gaseous NiOF, name: fluorooxonickel | B2GP-PLYP-D3(BJ)//ωB97X-D3(BJ) (remark: the doublet is spin-contaminated, so the true gap may differ much) | electronic spin-state splitting E_doublet − E_quartet: 1.00 eV
gaseous MoCp(OMe)⁺, quartet, cation of: (cyclopentadienyl)(methoxo)molybdenum | PBE0-D3(BJ)//ωB97X-D3(BJ) (remark: the doublet is spin-contaminated, so the true gap may differ much) | electronic spin-state splitting E_doublet − E_quartet: 0.50 eV
gaseous Fe(C2H4)(CO)3⁺, quartet, cation of: tricarbonyl(ethylene)iron | PBE0-D3(BJ)//ωB97X-D3(BJ) (remark: a ground state's spin is unsure) | electronic spin-state splitting E_doublet − E_quartet: 0.06 eV
gaseous WCpH2, name: (cyclopentadienyl)dihydridotungsten | B2GP-PLYP-D3(BJ)//ωB97X-D3(BJ) (remark: a ground state's spin is unsure) | electronic spin-state splitting E_doublet − E_quartet: -0.05 eV
gaseous CoBr(CO)2⁺, quartet, cation of: bromodicarbonylcobalt | B2GP-PLYP-D3(BJ)//ωB97X-D3(BJ) | electronic spin-state splitting E_doublet − E_quartet: 0.41 eV
gaseous MoF2(NH2), name: amidodifluoromolybdenum | PBE0-D3(BJ)//ωB97X-D3(BJ) (remark: the doublet is spin-contaminated, so the true gap may differ much) | electronic spin-state splitting E_doublet − E_quartet: 0.61 eV
gaseous Co(OAc)⁻, quartet, rearranged, anion of: (acetato)cobalt | ωB97M-V//ωB97X-D3(BJ) (remark: the doublet is spin-contaminated, so the true gap may differ much) | electronic spin-state splitting E_doublet − E_quartet: 0.52 eV
gaseous Nb(O)H⁻, quartet, anion of: hydridooxoniobium | PBE0-D3(BJ)//ωB97X-D3(BJ) (remark: the doublet is spin-contaminated, so the true gap may differ much; a ground state's spin is unsure) | electronic spin-state splitting E_doublet − E_quartet: 0.14 eV
gaseous TaBr⁺, quartet, cation of: tantalum monobromide | ωB97M-V//ωB97X-D3(BJ) (remark: the doublet is spin-contaminated, so the true gap may differ much) | electronic spin-state splitting E_doublet − E_quartet: 0.23 eV
gaseous Cr(CO)2⁻, quartet, anion of: dicarbonylchromium | B2GP-PLYP-D3(BJ)//ωB97X-D3(BJ) (remark: the doublet is spin-contaminated, so the true gap may differ much; a ground state's spin is unsure) | electronic spin-state splitting E_doublet − E_quartet: 0.51 eV
gaseous Ni(OH)2⁺, quartet, cation of: dihydroxonickel | ωB97M-V//ωB97X-D3(BJ) (remark: the doublet is spin-contaminated, so the true gap may differ much) | electronic spin-state splitting E_doublet − E_quartet: 0.31 eV
gaseous PdCl2⁺, quartet, cation of: palladium dichloride | PBE0-D3(BJ)//ωB97X-D3(BJ) (remark: the doublet is spin-contaminated, so the true gap may differ much) | electronic spin-state splitting E_doublet − E_quartet: 0.31 eV
gaseous MoCp(NH2)⁺, quartet, cation of: amido(cyclopentadienyl)molybdenum | B2GP-PLYP-D3(BJ)//ωB97X-D3(BJ) (remark: the doublet is spin-contaminated, so the true gap may differ much) | electronic spin-state splitting E_doublet − E_quartet: 0.46 eV
gaseous Nb(SH)2, name: bis(sulfanyl)niobium | PBE0-D3(BJ)//ωB97X-D3(BJ) (remark: the doublet is spin-contaminated, so the true gap may differ much) | electronic spin-state splitting E_doublet − E_quartet: 0.45 eV
gaseous WF2⁻, quartet, anion of: tungsten difluoride | B2GP-PLYP-D3(BJ)//ωB97X-D3(BJ) (remark: the doublet is spin-contaminated, so the true gap may differ much; a ground state's spin is unsure) | electronic spin-state splitting E_doublet − E_quartet: 0.18 eV
gaseous Mo(NMe2)2⁺, quartet, cation of: bis(dimethylamido)molybdenum | r2SCAN-D4//ωB97X-D3(BJ) (remark: the doublet is spin-contaminated, so the true gap may differ much) | electronic spin-state splitting E_doublet − E_quartet: 0.52 eV